| Crystal | Symmetry | Case | Theory | Result |
|---|---|---|---|---|
| Ti2RuSi2 | P4/mbm | (100) surface, 6.1 Å film | DFT (PBEsol) | density of states N(E) averaged over approximately EF ± 0.2 eV 0.700 states/eV per atom |
| La2AgSi3 | P-6m2 | (11-20) surface, 4.2 Å film | hybrid DFT (HSE06) | density of states N(E) averaged over approximately EF ± 0.2 eV 0.332 states/eV per atom |
| YScAu2Ga2 | - | (11-20) slab, about 9 Å thick, with Hg for the outermost Au | DFT (PBEsol) | density of states N(E) averaged over approximately EF ± 0.2 eV 0.751 states/eV per atom |
| LaRhNiP2 | P4/nmm | (100) surface, 12.2 Å film | TM | density of states N(E) averaged over approximately EF ± 0.2 eV 0.402 states/eV per atom |
| ZrAg2In(110) surface | P4mm | 4.5 Å film | r2SCAN+D3(BJ)-ATM | density of states N(E) averaged over approximately EF ± 0.2 eV 0.853 states/eV per atom |
| V3W(110) surface | Fm-3m | 4.3 Å film | r2SCAN+SOC | density of states N(E) averaged over approximately EF ± 0.2 eV 1.494 states/eV per atom |
| Fe3Ni2(100) surface | Pmna | 4.0 Å film | DFT (r2SCAN) | density of states N(E) averaged over approximately EF ± 0.2 eV 0.890 states/eV per atom; DOS spin polarization near EF -68.07 %; maximum local spin moment 2.926 μB |
| CrIr(11-20) surface | P-6m2 | 9.3 Å film | DFT (PBEsol) | density of states N(E) averaged over approximately EF ± 0.2 eV 0.945 states/eV per atom |
| LaRhSi2 | Cmcm | - | HSE12s+SOC | density of states N(E) averaged over approximately EF ± 0.2 eV 0.400 states/eV per atom |
| Ta2NbMo8(001) surface | C2/m | 20.5 Å film | r2SCAN+SOC | density of states N(E) averaged over approximately EF ± 0.2 eV 0.600 states/eV per atom |
| Zr3Ti3GeSi2 | P-62m | - | DFT (r2SCAN) | density of states N(E) averaged over approximately EF ± 0.2 eV 0.592 states/eV per atom |
| Sr3InAlSi2 | Imm2 | - | OFR2 | density of states N(E) averaged over approximately EF ± 0.2 eV 0.287 states/eV per atom |
| Ti3CuZn2 | P4/mmm | (110) surface, 3.9 Å film | N12 | density of states N(E) averaged over approximately EF ± 0.2 eV 2.161 states/eV per atom |
| TiNi2Si3(101) surface | I4/mmm | 11.0 Å film | optPBE-vdW | density of states N(E) averaged over approximately EF ± 0.2 eV 0.486 states/eV per atom |
| Hf6Si2P | P-62m | - | DFT (PBEsol) | density of states N(E) averaged over approximately EF ± 0.2 eV 0.269 states/eV per atom; Voigt–Reuss–Hill shear modulus 90.55 GPa; modulus of elasticity (Hill average) 227.1 GPa; elastic stiffness constant C11 274.5 GPa; elastic stiffness constant C12 87.13 GPa; elastic stiffness constant C13 110.6 GPa |
| Ir2Co(001) surface | I4/mmm | 10.9 Å film | DFT (PBEsol) | density of states N(E) averaged over approximately EF ± 0.2 eV 1.513 states/eV per atom; DOS spin polarization near EF -9.26 %; maximum local spin moment 1.065 μB |